[LC-ωPBE-D3(BJ)/SMD//B3LYP-D4] the aqueous cleavage of the Si-C bond of Si(OSiH3)2(OH)-CH3 (a cluster model of a low-k organosilicate) by water (helped by ethylenediamine), 3 further explicit waters, etchant at 1 mol/L, associative path (remark: this method missed its lab check; the change with temperature is unreliable): common logarithm of the transition-state theory (TST) rate per bond per second in 1 molar etchant at 80 °C = -12.5
[ωB97M-V/C-PCM//B3LYP-D4] Si–C bond cleavage by aqueous HF2⁻ in the low-k organosilicate cluster model Si(OH)3-CH3, 4 additional explicit water molecules, 1 M etchant, associative mechanism (remark: this method missed its lab check; the change with temperature is unreliable): common logarithm of the transition-state theory (TST) rate per bond per second in 1 molar etchant at 80 °C = -11.3
[LC-ωPBE-D3(BJ)/SMD//B3LYP-D4] the aqueous cleavage of the In-P bond of In(OH)2(H2O)-PH2 (a cluster model of InP) by acid hydrolysis with H3O⁺, 1 further explicit water, etchant at 1 mol/L, hydrolysis (remark: this method missed its lab check; the change with temperature is unreliable; the metal has fewer neighbors than in many solids, so may react far more easily than its film; the metal may hold too few waters; with so few waters the barrier may be far off; ωB97M-V's barriers on metals are below measured ones): common logarithm of the transition-state theory (TST) rate per bond per second in 1 molar etchant at 80 °C = -1.4, common logarithm of the transition-state theory (TST) rate per bond per second in 1 molar etchant at 160 °C = 0.8
[ωB97M-V/C-PCM//B3LYP-D4] In–Sb oxidation by H2O2(aq) in InSb modeled as the InCl2(H2O)-SbH2 cluster, stepwise oxidative pathway, 1 M etchant, 3 added explicit waters (remark: this method missed its lab check; the change with temperature is unreliable; the metal has fewer neighbors than in many solids, so may react far more easily than its film; the metal may hold too few waters; ωB97M-V's barriers on metals are below measured ones): common logarithm of the transition-state theory (TST) rate per bond per second in 1 molar etchant at 80 °C = -5.4
[ωB97M-V/C-PCM//B3LYP-D4] rupture of the Zr–N bond of Zr(OH)3-NHZr(OH)3 (a molecular model of the oxidised surface of zirconium nitride) by the HF2⁻ anion in water, with 3 extra explicit water molecules and 1 M etchant, route where the new group first attaches to the metal (remark: this method missed its lab check; the change with temperature is unreliable; the metal has fewer neighbors than in many solids, so may react far more easily than its film; the metal may hold too few waters; ωB97M-V's barriers on metals are below measured ones; forms with a further bridge, which can be much lower, were left out): common logarithm of the transition-state theory (TST) rate per bond per second in 1 molar etchant at 80 °C = 1.6
[r2SCAN-D4/SMD//B3LYP-D4] the aqueous cleavage of the Sc-O bond of ScF2(H2O)-OSc(OH)2(H2O) (a cluster model of Sc2O3) by H3PO4, 3 further explicit waters, etchant at 1 mol/L, a path on which the metal first binds the new group (remark: this method missed its lab check; the change with temperature is unreliable; the metal has fewer neighbors than in many solids, so may react far more easily than its film; the metal may hold too few waters; ωB97M-V's barriers on metals are below measured ones; forms with a further bridge, which can be much lower, were left out): common logarithm of the transition-state theory (TST) rate per bond per second in 1 molar etchant at 80 °C = 6.9, common logarithm of the transition-state theory (TST) rate per bond per second in 1 molar etchant at 160 °C = 7.8
[LC-ωPBE-D3(BJ)/SMD//B3LYP-D4] the aqueous cleavage of the Si-O bond of Si(OH)-O at a bridgehead of the cage Si(OSiH2O)3SiH (a cluster model of SiO2) by water (helped by H3PO4), 3 further explicit waters, etchant at 1 mol/L, associative path (remark: this method missed its lab check; the change with temperature is unreliable): common logarithm of the transition-state theory (TST) rate per bond per second in 1 molar etchant at 80 °C = -1.5, common logarithm of the transition-state theory (TST) rate per bond per second in 1 molar etchant at 160 °C = -1.1
[PBE0-D3(BJ)/SMD//B3LYP-D4] the aqueous cleavage of the Ta-O bond of TaO(OH)2-OTaO(OH)2 (a cluster model of Ta2O5) by water, 2 further explicit waters, in pure water, hydrolysis (remark: this method missed its lab check; the change with temperature is unreliable; rough, as its top isn't a saddle; the metal has fewer neighbors than in many solids, so may react far more easily than its film; the metal may hold too few waters; ωB97M-V's barriers on metals are below measured ones; forms with a further bridge, which can be much lower, were left out): log10(k_Eyring/s⁻¹) per bond at 80 °C in pure water = 5.9, log10(k_Eyring/s⁻¹) per bond at 160 °C in pure water = 7.2